DFT-r2SCAN predicts that tetragonal Ba-La-Ag compound Ba2LaAg (P4mm) has a ρλ figure of merit along the worst transport axis of 993 ×10⁻¹⁶ Ω m².
DFT-r2SCAN predicts that orthorhombic Ta-Co-Pd compound TaCoPd (Cmcm) has a density of states at the Fermi level with spin-orbit coupling of 0.45 per eV per atom.
DFT-r2SCAN gives trigonal CsSc(SO4)2 (P-3m1) an electron density-of-states effective mass of 2.1 m₀, an effective density of states in the conduction band at 300 K of 7.4e+19 cm⁻³, a splitting between the lowest and second-lowest conduction bands of 0.27 eV, a hole effective mass of 5.5 m₀, a density of states effective mass of holes of 20 m₀ and an effective density of states in the valence band at 300 K of 2.2e+21 cm⁻³.
DFT-r2SCAN predicts that Ta4RuRh5 (P-1) has a lightness in the CIE L*a*b* color space of 80, a CIELAB red-green coordinate a* of 0.00, a CIELAB b* (+ yellow, − blue) of 1 and a CIELAB chroma C* of 1.
DFT-r2SCAN gives monoclinic Sr-Cu-Ga compound Sr3Cu3Ga (C2/m) a NN Cu–Ga separation of 2.46 Å, a nearest-neighbour spacing d(Cu–Cu) of 2.49 Å and a NN Sr–Cu separation of 3.02 Å.
DFT-r2SCAN predicts that Ag5BiO4 (P21/c) has a hole effective mass along the b axis of 1.2 m₀, a hole eff. mass (12° from ab-plane normal) of 4.0 m₀ and an effective mass of holes at 12° to the a-axis of 5.6 m₀.
DFT-r2SCAN gives rhombohedral Cu-Ag-Au-Zn compound CuAgAu4Zn2 (R-3m) a 3d-projected electron count per Cu site in the occupied bands of 9.8, a centre of gravity of the occupied Cu 3d states with respect to the Fermi energy of -2.57 eV, a 4d-projected electron count per Ag site in the occupied bands of 9.9, a centre of gravity of the occupied Ag 4d states with respect to the Fermi energy of -4.88 eV, a 5d-projected electron count per Au site in the occupied bands of 9.8 and a centre of gravity of the occupied Au 5d states with respect to the Fermi energy of -4.80 eV.
DFT-r2SCAN gives Pd3PtAl3Si (R3) a bare intraband plasma frequency ħω_p of 4.40 eV, a minimum unscreened ħω_p over polarizations of 4.27 eV, a first (lowest) plasmon energy of 19.21 eV, a total solar absorptance of an opaque surface of 48 %, a luminous transmittance T_lum for a 10 nm thin film of 23 % and a bandwidth of hyperbolic dispersion of 0.00 eV.